Calculations on Ta$_{8}$Ru$_{3}$Zn in P4/mmm, No. 123 with DFT-r2SCAN yield a density of electronic states g(E) within roughly 0.4 eV on either side of the Fermi level of 0.716 states/eV per atom, a Voigt–Reuss–Hill shear modulus of 51.31 GPa, an isotropic Young's modulus in the Voigt–Reuss–Hill (VRH) scheme of 143.3 GPa, an elastic stiffness constant C$_{11}$ of 279.9 GPa, an elastic stiffness constant C$_{12}$ of 266.1 GPa and an elastic stiffness constant C$_{13}$ of 171.5 GPa.
With r2SCAN+rVV10, we obtain for FeCoB$_{2}$ in Amm2, No. 38 (remark: doubtful) a net spin moment of 0.12 μ_B/atom.
Calculations on Hg$_{2}$Zn$_{5}$S$_{7}$ in R3m, No. 160 with DFT-PBEsol yield a reciprocal of the direction-averaged inverse hole effective mass of 0.322 mₑ.
With r2SCAN+rVV10, we obtain for SbBPAs in R3m a calculated E$_{g}$ of 0.00 eV.